First-principles data

crystal & space group & theory & nearest-neighbour Ce–S distance [Å] & nearest-neighbour Eu–S distance [Å] \\
\hline
CeEu4S5 & I4/mmm & DFT-r2SCAN & 2.91 & 2.92 \\